{"formula": "InGeSe", "sg": "R3̄m", "case": "scheme: MBD-FI, parts: layers", "xc": "HSE06+MBD-FI (on r2SCAN+rVV10's structures)", "exfoliation energy in HSE06+MBD-FI [meV/Å²]": 11.8}
{"formula": "PdTeCl₂", "sg": "P1̄", "case": "scheme: MBD-FI, parts: layers", "xc": "HSE06+MBD-FI", "exfoliation energy in HSE06+MBD-FI [meV/Å²]": 11.3}
{"formula": "hafnium tritelluride", "sg": "P2₁/m", "case": "scheme: MBD-FI, parts: layers", "xc": "HSE06+MBD-FI (on r2SCAN+D4's structures)", "exfoliation energy in HSE06+MBD-FI [meV/Å²]": 23.5}
{"formula": "Au2(SeO3)2(SeO4)", "sg": "Cmc21", "case": "scheme: MBD-FI, parts: layers", "xc": "HSE06+MBD-FI (on r2SCAN+rVV10's structures)", "exfoliation energy in HSE06+MBD-FI [meV/Å²]": 25.3}
{"formula": "HfSeI", "sg": "Pmmn", "case": "scheme: MBD-FI, parts: layers", "xc": "HSE06+MBD-FI", "exfoliation energy in HSE06+MBD-FI [meV/Å²]": 15.1}